Computed values

Formula; Case; Theory; Remark; off-centre displacement of the metal atoms along the armchair axis at s = 0.06 Å [Å]; off-centre displacement of the metal atoms along the armchair axis at s = 0.14 Å [Å]; off-centre displacement of the metal atoms along the armchair axis at s = 0.21 Å [Å]; off-centre displacement of the metal atoms along the armchair axis at s = 0.29 Å [Å]; off-centre displacement of the metal atoms along the armchair axis at s = 0.37 Å [Å]
1L-SnTe in the SnS-type phase; at +2% strain along the armchair axis with the other axis held, uniform polarization reversal at fixed lattice, s is the path length over all atoms; r²SCAN+rVV10; not checked against measurements; 0.25; 0.20; 0.14; 0.08; 0.00